First-principles data

Calculations on a vanadium substitutional on chromium in CrZrHfN3 in P3m1, #156 (1 in 6) with PBE yield a density of states within about 0.4 eV of the Fermi energy of 0.318 states/eV per atom, a net magnetic moment of the simulation cell (spin only) of 0.064 μ_B and a largest single-site spin moment (m_max) of 2.001 μ_B.
With HSE06@PBE, we obtain for a (110)-oriented surface of chalcopyrite zinc silicon phosphide in I-42d, #122 (5.7 Å film) a calculated direct band gap of 0.906 eV. Experimentally, bulk ZnSiP2 (chalcopyrite, I-42d) has a smallest direct gap of 2.96 eV (298 K, at Gamma).
Calculations on a neutral O interstitial in TiCoSi in P31m (27-atom cell) with PBE yield a maximum host-atom displacement of 0.154 Å.
Calculations on CsPbBr3 in Pnma with LDA yield a cell length a of 9.436 Å, a b-axis length of 4.476 Å, a c-axis length of 16.24 Å, a volumetric mass density of 5.615 g cm⁻³, an average distance from each atom to its closest neighbor of 3.047 Å and a min. internuclear distance of 2.834 Å. In experiments on CsPbBr3 (Pnma), a = 5.874 Å (perovskite, on the paper's own axes) and the density is 4.86 g/cm³ (orthorhombic).
Calculations on the (11-20) surface of BaGa4Sn in P3m1 (9.5 Å film) with LDA yield a calculated electronic band gap of 0.0 eV.
Calculations on potassium hexafluoronickelate(IV) in Fm-3m, #225 with PBEsol yield a cell length a of 8.063 Å, a volumetric mass density of 3.179 g cm⁻³, an average distance from each atom to its closest neighbor of 2.026 Å and a mean separation ⟨d⟩ between potassium and its 12 closest neighbors of 2.860 Å. In experiments on it, a = 8.124 Å (K2PtCl6 type).
With PBE, we obtain for a (100)-oriented surface of Cu3Sc in I4/mmm, #139 (5.9 Å film) an average distance from each atom to its closest neighbor of 2.644 Å, a slab thickness between the outermost nuclei of 4.177 Å and a min. internuclear distance of 2.595 Å.
With r²SCAN+rVV10, we obtain for a neutral S-on-Ga antisite in a sheet of GaS (36-atom cell, S-rich) (remark: doubtful: it includes the strain energy of another functional's geometry) an E_f of 1.6 eV.
Calculations on CsRbSnIBr5 in Imm2 with PBEsol yield an E_f of -1.3 eV/atom.
With r2SCAN, we obtain for a (110)-oriented surface of calcium hexaboride in Pm-3m, #221 (11.7 Å film) an average distance from each atom to its closest neighbor of 1.854 Å, a slab thickness between the outermost nuclei of 10.48 Å and a min. internuclear distance of 1.637 Å.
With LDA, we obtain for neutral nitrogen at an interstitial site in B2 ruthenium aluminide (32-atom cell) a density of states within about 0.4 eV of the Fermi energy of 0.674 states/eV per atom.
With PBEsol, we obtain for the (111) surface of L12 Pt3Fe in Pm-3m (4.5 Å film) (remark: not the ground state) a calculated electronic band gap of 0.0 eV.